First-principles data

* wurtzite AlN with In on 16.7% of the cation sites, with the dopants filling whole columns along c, stress-free, Al40In8N48 cell, uniform polarization reversal through the layered hexagonal structure: PBEsol (remark: not checked against measurements) activation barrier for ferroelectric switching 294.6 meV per formula unit, relative energy of the reversed state (initial state = 0, dopants not redistributed) 0.0 meV per formula unit, P<sub>s</sub> along c (ΔP/2) 128.9 μC/cm²